Simulation summary

transition-state theory on rev-vdW-DF2//r2SCAN+rVV10 (no better than guessing on published processes) gives the initial uptake of MoO2Cl2 after the inhibitor 3-hexyne (100 Pa; a layer with a one-molecule gap in each cell wherever it stays) on Mo(110) (clean) vs. a-TiO2 (4.1 OH nm⁻²) (10 Pa precursor partial pressure) (remark: this method missed its lab check on sticking probabilities; first steps on ideal surfaces, not a film's selectivity; one patch of a glass that a learned potential made; this approach missed its lab check on selectivity; uptake on Mo(110) may be too high; uptake on TiO2 is rough) a base-10 logarithm of the uptake rate on Mo(110) relative to TiO2 at 250 °C of 0.0, a base-10 logarithm of the uptake rate on Mo(110) relative to TiO2 at 400 °C of 0.4 and a base-10 logarithm of the uptake rate on Mo(110) relative to TiO2 at 550 °C of 1.1.